First-principles data

Task: estimate the PET-OMAD-S (machine-learned potential) result for Sn<sub>4</sub>Ag<sub>5</sub> (I4/mmm).
Answer: lowest optical phonon at the zone centre (negative if imaginary) 19.96 cm⁻¹

Q: What does MACE-MPA-0 (machine-learned potential) give for Al<sub>3</sub>Pd<sub>4</sub>MgCa<sub>2</sub> (P-4m2)?
A: The lowest optical phonon at the zone centre (negative if imaginary) is 54.00 cm⁻¹.

Task: estimate the PET-MAD-S 1.6 (machine-learned potential) result for B<sub>4</sub>NPSb<sub>2</sub> (R3m).
Answer: lowest optical phonon at the zone centre (negative if imaginary) -66.67 cm⁻¹

Q: What does DFT (LDA) give for NiCo<sub>2</sub>Fe<sub>9</sub> (P4/mmm)?
A: The lowest optical phonon at the zone centre (negative if imaginary) is 153.1 cm⁻¹.

Task: estimate the DFT-PBEsol result for SnFe<sub>2</sub>Zr (Fm-3m).
Answer: lowest optical phonon at the zone centre (negative if imaginary) 205.5 cm⁻¹

Task: estimate the MACE-MPA-0 (machine-learned potential) result for Sn<sub>2</sub>PdNi<sub>9</sub> (P4/mmm).
Answer: lowest optical phonon at the zone centre (negative if imaginary) 87.88 cm⁻¹

Q: What does DFT (LDA) give for InZnTi (P6<sub>3</sub>/mmc)?
A: The lowest optical phonon at the zone centre (negative if imaginary) is 47.83 cm⁻¹.

Q: What does GFN1-xTB (tight binding) give for ZrSi<sub>4</sub>C<sub>5</sub> (P3m1)?
A: The lowest optical phonon at the zone centre (negative if imaginary) is 52.78 cm⁻¹.

Task: estimate the DFT-PBEsol result for Al<sub>4</sub>RuIr<sub>5</sub>Ta<sub>2</sub> (I4/mmm).
Answer: lowest optical phonon at the zone centre (negative if imaginary) 92.91 cm⁻¹

Q: What does EAM (force field) give for Pt<sub>2</sub>Co<sub>3</sub>Fe<sub>3</sub> (P4mm) (remark: doubtful: it relaxed to a cell whose proportions differ from the given one's by over 8%)?
A: The lowest optical phonon at the zone centre (negative if imaginary) is 79.52 cm⁻¹.

Q: What does MACE-MPA-0 (machine-learned potential) give for Ta3W3Cr2 (Immm)?
A: The lowest optical phonon at the zone centre (negative if imaginary) is 90.12 cm⁻¹.

Task: estimate the PET-OMat-S+D3(BJ) (machine-learned potential) result for C<sub>5</sub>H<sub>8</sub>Cl<sub>8</sub>Ta<sub>2</sub>O<sub>5</sub> (P2<sub>1</sub>/c).
Answer: lowest optical phonon at the zone centre (negative if imaginary) 20.40 cm⁻¹

Q: What does SevenNet-l3i5 (machine-learned potential) give for Ti<sub>2</sub>ScAsO<sub>6</sub> (R3)?
A: The lowest optical phonon at the zone centre (negative if imaginary) is 147.8 cm⁻¹.

Q: What does PET-OMat-S (machine-learned potential) give for TiTa4Cr5 (P4/mmm)?
A: The lowest optical phonon at the zone centre (negative if imaginary) is 40.52 cm⁻¹.

Task: estimate the DFT-r2SCAN result for RhMo<sub>3</sub> (Pm-3n).
Answer: lowest optical phonon at the zone centre (negative if imaginary) 99.60 cm⁻¹

Task: estimate the DFT-PBEsol result for CrMn<sub>2</sub>Si (I4/mmm) (remark: doubtful).
Answer: lowest optical phonon at the zone centre (negative if imaginary) 109.8 cm⁻¹

Q: What does MACE-MPA-0 (machine-learned potential) give for PdRuVSi<sub>3</sub> (Pmm2)?
A: The lowest optical phonon at the zone centre (negative if imaginary) is 95.38 cm⁻¹.

Task: estimate the MACE-MPA-0 (machine-learned potential) result for Nb<sub>2</sub>W<sub>2</sub>CN (P3m1).
Answer: lowest optical phonon at the zone centre (negative if imaginary) 51.87 cm⁻¹

Q: What does DFT-PBEsol give for Al<sub>5</sub>Ir<sub>2</sub>Ta (I4/mmm)?
A: The lowest optical phonon at the zone centre (negative if imaginary) is 98.66 cm⁻¹.

Task: estimate the DFT (LDA) result for Al<sub>2</sub>AgS<sub>4</sub> (P-42m).
Answer: lowest optical phonon at the zone centre (negative if imaginary) 77.23 cm⁻¹

Q: What does DFT-HSE06 give for Cu<sub>3</sub>FeTa<sub>4</sub> (P4/mmm)?
A: The lowest optical phonon at the zone centre (negative if imaginary) is 56.65 cm⁻¹.

Task: estimate the SevenNet-0 (machine-learned potential) result for CoMo<sub>2</sub>Ge (F-43m).
Answer: lowest optical phonon at the zone centre (negative if imaginary) -44.88 cm⁻¹

Task: estimate the SevenNet-0 (machine-learned potential) result for Ni12AlAs3 (P4/mmm).
Answer: lowest optical phonon at the zone centre (negative if imaginary) -32.82 cm⁻¹

Task: estimate the r2SCAN+rVV10 result for Pt<sub>2</sub>NbSe<sub>5</sub>Te (P3m1).
Answer: lowest optical phonon at the zone centre (negative if imaginary) 21.09 cm⁻¹

Task: estimate the DFT-PBEsol result for AlFe<sub>2</sub>Re (F-43m).
Answer: lowest optical phonon at the zone centre (negative if imaginary) 194.0 cm⁻¹

Task: estimate the DFT-PBEsol result for Ag<sub>3</sub>TeO<sub>3</sub>F<sub>3</sub> (R3).
Answer: lowest optical phonon at the zone centre (negative if imaginary) 43.90 cm⁻¹

Q: What does PET-OMat-S (machine-learned potential) give for NbLi7 (Fm-3m)?
A: The lowest optical phonon at the zone centre (negative if imaginary) is 104.2 cm⁻¹.

Q: What does AM05 give for V2C (P-3m1)?
A: The lowest optical phonon at the zone centre (negative if imaginary) is 231.4 cm⁻¹.

Task: estimate the PET-OMat-S (machine-learned potential) result for Ga<sub>2</sub>InAgLa (Imm2).
Answer: lowest optical phonon at the zone centre (negative if imaginary) 51.95 cm⁻¹

Q: What does DFT-r2SCAN give for ordered NaIn<sub>0.5</sub>Al<sub>0.5</sub>Te<sub>2</sub> (I-4)?
A: The lowest optical phonon at the zone centre (negative if imaginary) is 36.82 cm⁻¹.

Q: What does DFT-PBEsol give for SbGaO<sub>3</sub> (Pm-3m)?
A: The lowest optical phonon at the zone centre (negative if imaginary) is -279.1 cm⁻¹ and the birefringence (extraordinary less ordinary index) is 0.000.

Task: estimate the DFT-PBEsol result for NpSb<sub>2</sub> (neptunium diantimonide) (P4/nmm) (remark: not the ground state).
Answer: lowest optical phonon at the zone centre (negative if imaginary) 52.55 cm⁻¹